Simulation summary

Within RPBE ΔSCF on r²SCAN+rVV10 geometries, a surface Ta atom (bonded to 3 N, and to Cl of the adsorbate; level with the adsorbate-free surface's top heavy atom; one of 6 alike) beside reacted MoCl5 (split into Cl2Mo (on Ta) and 3 × Cl (on Ta)) on bare θ-TaN(0001), ending in Ta (coverage 1.12 per nm²) (remark: its lab check passed, but had no case like this; the surface is metastable, as it has a lower form; its calibration, in a metal, may not carry over; other products may be lower) is found to have a Ta 4f7/2 core-level binding energy (CLBE, Fermi-level reference, aligned to one measured peak) of 22.88 eV. Within PBEsol ΔSCF on r²SCAN+rVV10 geometries, a surface Ta atom (bonded to H and 10 Ta, and to C and Al of the adsorbate; 0.1 Å above the adsorbate-free surface's top heavy atom) beside reacted AlMe2Cl (split into C2H5Al (on Ta), H (on Ta) and Cl (on Ta)) on clean Ta(110) surface (θ = 0.81 nm⁻²) (remark: its lab check passed, but had no case like this; other products may be lower) is found to have a Ta 4f7/2 core-level binding energy (CLBE, Fermi-level reference, aligned to one measured peak) of 22.12 eV and an EB(Ta 4f7/2) − EB(substrate Ta 4f7/2) of 0.55 eV. Within r²SCAN ΔSCF on r²SCAN+rVV10 geometries, a Ta atom (in a molecule with no bond to the surface; bonded to 5 N) of intact adsorbed Ta(NMe2)5 on clean (110) surface of NiAl (θ = 1.08 nm⁻²) (remark: its lab check passed, but had no case like this; its calibration, in a metal, may not carry over; a charge-transfer final state, so the main line may lie higher; less sure for a transition metal in a compound) is found to have a Ta 4f7/2 core-level binding energy (CLBE, Fermi-level reference, aligned to one measured peak) of 24.27 eV. A Ta atom (in C8H24N4Ta; bonded to 4 N, and to Cu of the surface) of the adsorbed product of the step Ta(NMe2)5 → Ta(NMe2)4* + NMe2* on clean Cu(111) surface (θ = 1.14 nm⁻²) was studied in RPBE ΔSCF on r²SCAN+rVV10 geometries (remark: its lab check passed, but had no case like this; its calibration, in a metal, may not carry over; the product may have lower forms; less sure for a transition metal in a compound), where its Ta 4f7/2 core-level binding energy (CLBE, Fermi-level reference, aligned to one measured peak) equals 24.72 eV. Within r²SCAN ΔSCF on r²SCAN+rVV10 geometries, a Ta atom (in C8H24N4Ta; bonded to 4 N, and to N of the surface) of reacted Ta(NMe2)5 (split into C8H24N4Ta (on Al and N) and C2H6N (on Al)) on clean (10-10) surface of AlN (θ = 0.59 nm⁻²) (remark: its lab check passed, but had no case like this; its calibration, in a metal, may not carry over; other products may be lower; less sure, as electrons probably drifted into a level that the hole pulls down; less sure for a transition metal in a compound) is found to have a Ta 4f7/2 binding energy (referenced to the vacuum level of the adsorbate-free surface, calibrated to one measured line) of 31.02 eV.